Calculated properties

Q: What does HLE17 give for KHI2 (space group I4/mcm, No. 140) (remark: doubtful)?
A: The harmonic mean of the directional hole effective masses is 1.073 m0.

Q: What does PBE0 give for Mg2Zn3SSe4 (space group R3m) (+1.6% biaxial strain in the (10-10) plane)?
A: The calculated minimum vertical band gap is 3.122 eV, the E_strained − E_unstrained is 3.772 meV per atom and the avg. in-plane stress (+ = tension) is 1.580 GPa.

Task: estimate the r²SCAN result for Ba2Er2O5 (space group C2/m, No. 12) (under biaxial strain of +0.75% in the (010) plane).
Answer: net magnetic moment μ 0.67 μB per atom

Task: estimate the HSE06 result for L12 NiPt3.
Answer: electronic DOS in a window of about ±0.2 eV centered on the Fermi energy 0.672 states/eV per atom, spin polarization ratio near the Fermi energy -32.94 % and largest on-site spin moment 1.310 μ_B

Task: estimate the HSE06 result for RuSn2 (space group I4/mcm, No. 140) (under biaxial strain of +2% in the (110) plane).
Answer: electronic DOS in a window of about ±0.2 eV centered on the Fermi energy 0.472 states/eV per atom, E_strained − E_unstrained 12.18 meV per atom and avg. in-plane stress (+ = tension) 4.848 GPa

Task: estimate the PBEsol+DMFT result for FeMn3PtNi4 (space group Imm2, No. 44) (remark: not the ground state).
Answer: calculated band gap Eg 0.00 eV

Task: estimate the HSE06 result for TiCuSi2 (space group P4/nmm, No. 129).
Answer: E_form -0.44 eV per atom

Q: What does PET-OMAD-S+D3(BJ) (machine-learned potential) give for Cs2TeBr4I2 (space group C2/m)?
A: The V/N is 35.3 A^3/atom.

Q: What does SevenNet-l3i5 (machine-learned potential) give for YRhInAl4 (space group P4/mmm, No. 123)?
A: The E_form is -0.60 eV per atom.

Task: estimate the r2SCAN+D3(BJ) result for MgGa2GeO6 (space group R3, No. 146).
Answer: V/N 9.6 A^3/atom

Task: estimate the r²SCAN result for HfSc2Au (space group P4/mmm, No. 123).
Answer: calculated band gap Eg 0.00 eV

Task: estimate the optB88-vdW result for GeIBr2 (space group C2/m, No. 12).
Answer: E_form -0.77 eV per atom

Task: estimate the r²SCAN result for Pt2NiAl3 (space group R3m, No. 160).
Answer: E_form -0.71 eV per atom

Task: estimate the PBEsol result for ZrTi2CdIn2 (space group I4/mmm, No. 139).
Answer: bulk modulus B 106 GPa

Task: estimate the PBEsol result for Ag2Au2SnSb (space group P4mm, No. 99) (remark: doubtful: the cell and its end members may not have kept one structure).
Answer: enthalpy of mixing ΔH_mix from the P4mm end members Ag4SnSb and Au4SnSb -52.42 meV per atom

Task: estimate the r2SCAN+rVV10 result for LiBa2RuO6 (space group Fm-3m).
Answer: E_form -2.20 eV per atom

Q: What does PBEsol give for Zr2TiMoN4 (space group I4/mmm)?
A: The bulk modulus B is 292 GPa.

Task: estimate the HSE06 result for BaScAuTe3 (space group Cmcm).
Answer: calculated band gap Eg 0.93 eV

Task: estimate the LDA result for YAsV2O8 (space group I-4m2, No. 119).
Answer: lowest ω_opt(Γ) (< 0 if imaginary) -176.5 cm⁻¹

Q: What does HSE06 give for InGa5As6 (space group P31m, No. 157) (uniaxial strain ε = +1.5% along [11-20])?
A: The V/N is 24.0 A^3/atom.

Q: What does MACE-MPA-0+D3(BJ) (machine-learned potential) give for SrSbNO2 (space group Ima2, No. 46)?
A: The V/N is 13.5 A^3/atom.

Q: What does PBEsol give for ordered Mg0.5Zn0.5Ga3 (space group P4/mmm, No. 123)?
A: The lowest ω_opt(Γ) (< 0 if imaginary) is 34.71 cm⁻¹.

Task: estimate the optPBE-vdW result for wolframite-type gallium niobate (remark: doubtful).
Answer: harmonic mean of the directional hole effective masses 2.221 m0

Task: estimate the HSE12s result for Ti6HfSiC4 (space group P-6m2) (on the lattice of Ti6AlSiC4).
Answer: calculated band gap Eg 0.00 eV